Nb2GaC (R3m) | r²SCAN | volume per atom: 14.4 Å³/atom